We ran TASK on r²SCAN+rVV10 geometries on the TaN/o-Hf0.5Zr0.5O2/TaN stack in short circuit ((001)-oriented Pca2_1 film, Ta-terminated (111) electrodes) (8 cation planes thick, ordered alloy, rock-salt TaN strained to fit the film, abrupt single-domain model, polarization counted from cubic fluorite, with 1 O added for each outermost cation at its top interface, polarized toward the top interface) (remark: the same calculation in HSE06 missed its lab check; an electrode reconstructed) and found that its electron barrier (interface that the polarization points away from) is 1.30 eV, its electron barrier (interface that the polarization points toward) is 0.83 eV, its hole barrier (interface that the polarization points away from) is 4.06 eV and its hole barrier (interface that the polarization points toward) is 4.52 eV.

When a threefold As with two Ga and one As neighbour, carrying a dangling bond, near the interface of Al2O3 on As-terminated GaAs(001) (1.6 Å into the GaAs from interface 2, the lower As-terminated (001) face of GaAs against Al2O3, total charge 0, reaction: As-H + H2O → As-OH + H2) is calculated with HSE06 (remark: one path at one site in one model; an end point may not be fully relaxed; the path dips below its start; not checked against measurements), the energy of the initial state relative to the neutral passivated site alone and H2O in the gas is -0.36 eV.